crystal  symmetry  system  experimental value  method  remark  result
monoclinic ordered Sc0.5Al0.5N(010)  C2/m, #12  7.6 Å thick film  -  GGA-PBEsol  -  mean distance to the nearest neighbour 2.019 Å; distance between the film's outermost nuclei 6.067 Å; shortest distance between two atoms 1.920 Å
cubic ordered Cs0.25K0.75Br  Im-3m, #229  S atom occupying a Br lattice site (S_Br), 1 of 16 replaced  -  PET-OMat-S+D3(BJ) (machine-learned potential)  -  substitution energy 2.82 eV
4H-Ag  P63/mmc  (0001) surface, 7.2 Å film  Ag (Fm-3m): mean surface energy = 1.13 J/m²  PW91  doubtful: it includes the strain energy of another functional's geometry  surface energy 0.72 J/m²
GaSb  P4/nmm  -  -  GGA-PBE  -  density of states within about 0.4 eV of the Fermi level 0.349 states/eV per atom
cubic ordered Hf0.25Zr0.75N  Pm-3m, #221  -  -  SevenNet-l3i5 (machine-learned potential)  -  transverse speed of sound in a polycrystal 3.736 km/s; elastic Debye temperature 540.2 K
molybdenum dioxide  -  (100)-oriented film, roughly 9 angstroms thick  -  GGA-PBEsol  -  calculated band gap 0.00 eV
orthorhombic silica(110)  C222_1, #20  4.3 Å thick film  SiO2 (amorphous): ionisation energy = 9.4 eV  rev-vdW-DF2  -  ionization energy 8.50 eV
monoclinic Al5Cu3Ni2  Cm, #8  -  -  PET-OMat-S (machine-learned potential)  -  volume 13.5 Å³ per atom
Si2CGe  Pmm2  N substituting for C, 1 in 8  -  r²SCAN  -  substitution energy 0.23 eV
hexagonal lead sulfide(10-10)  P6_3mc, #186  3.6 Å thick film  PbS (Fm-3m): ionisation energy = 5 eV (photoemission threshold)  HSE  -  ionization energy 4.59 eV
orthorhombic Pd3Ti2(001)  Cmcm, #63  4.6 Å thick film  -  CHGNet 0.3.0 (machine-learned potential)  -  surface energy 0.94 J/m²
half-Heusler RuTaSb  -  Ir atom occupying a Ru lattice site (Ir_Ru), 1 of 8 replaced  -  TPSS  doubtful: it includes the strain energy of another functional's geometry  substitution energy 0.30 eV